DFT results

manganese disulfide in R-3m by r2SCAN → magnetic moment 1.0 μB/atom